{"formula": "CaK2Te4Th", "sg": "P2/m", "xc": "r2SCAN+rVV10 shifted to the HSE06 gap", "calculated absorption onset energy minus bandgap [eV]": 0.73, "direct absorption edge (α = 10 μm⁻¹) [eV]": 2.88, "coefficient of direct absorption for 589 nm light [per μm]": 0.062, "ideal solar conversion efficiency of a 0.5 micron thick PV cell without phonon-assisted absorption [%]": 9.2}
{"formula": "CdPdPr", "sg": "P-62m", "xc": "r²SCAN", "volume-normalised absorption cross-section of a small spherical particle in water over 400–700 nm [μm²/μm³]": 20, "volume-normalised absorption cross-section of a small spherical particle in water over 700–1350 nm [μm²/μm³]": 6.5}
{"formula": "CrInLa3S7", "sg": "P1", "xc": "r²SCAN", "minimum indium–sulfur bond distance d_min [angstrom]": 2.40, "minimum chromium–sulfur bond distance d_min [angstrom]": 2.46, "minimum lanthanum–sulfur bond distance d_min [angstrom]": 2.88}
{"formula": "CsCl-type CdO", "xc": "r²SCAN", "unscreened plasma frequency [eV]": 1.11, "rms band velocity at the Fermi level [×10⁵ m/s]": 2.87, "ρλ [×10⁻¹⁶ Ω m²]": 218}
{"formula": "Li2SnBr4", "sg": "C2/m", "xc": "r2SCAN+rVV10", "effective hole mass parallel to b [mₑ]": 0.56, "hole effective mass at 4 degrees from the crystallographic a direction [mₑ]": 0.61, "m* of holes at 4° from the normal to (001) [mₑ]": 8.0}
{"formula": "Ge2Pd2Pt3", "sg": "C2/m", "xc": "r²SCAN", "occupation n_4d per Pd atom": 9.3, "DOS-weighted average of E − EF over occupied Pd 4d states [eV]": -2.95, "occupation n_5d per Pt atom": 9.0, "DOS-weighted average of E − EF over occupied Pt 5d states [eV]": -3.50, "occupation n_4s per Ge atom": 1.4, "DOS-weighted average of E − EF over occupied Ge 4s states [eV]": -9.96}
{"formula": "BaSb2Sc2", "sg": "I4/mmm", "xc": "r2SCAN+rVV10", "saturation magnetic polarisation Js [T]": 0.13, "Fermi-level spin polarization [%]": 47}
{"formula": "PbRb2Te4U", "sg": "P2/m", "xc": "r2SCAN+rVV10", "mean Rb Bader volume [Å3]": 30.3, "mean Pb Bader volume [Å3]": 28.0, "mean U Bader volume [Å3]": 23.5, "mean Te Bader volume [Å3]": 49.5}